DFT results

Q: What does RPBE//r2SCAN+rVV10 give for the reaction CH3* → CH3(g) (desorption of a radical) at a surface C atom at a step's edge on H-covered 4H-SiC(0001) with bilayer steps, apart from the reacting sites (adjacent C-H group, surface supercell of 2.62 nm²) (remark: not checked against measurements)?
A: The desorption energy is 2.79 eV.

Q: What does RPBE//r2SCAN+rVV10 give for the reaction H* → H(g) (desorption of a radical) at a surface As atom on otherwise clean GaAs(001)-c(4×4)β (a neighbouring As bears nothing, the dimer is the middle one of its block, 1.28 nm² cell) (remark: not checked against measurements; includes a rearrangement of the surface; the surface rearranged as it relaxed)?
A: The desorption energy is 1.51 eV.